Simulation summary

## ZrO2/SiO2/Si(001), Si atom (bonded to 1 H at 1.60 Å and 3 Si at 2.33 to 2.35 Å; bonded to the added H; 6.9 Å into the Si from the Si/SiO2 interface at the channel's lower face) at interstitial H (charge +1; 7.8 Å into the Si from the Si/SiO2 interface at the channel's lower face) in a stack
HSE06 ΔSCF results
remark: atoms' shifts narrowly missed their lab check; one small model of the interface; the frozen core made Si's shifts 12% too large in test molecules
Si 2p binding energy shift with respect to the average in the interior of defect-free silicon: 1.07 eV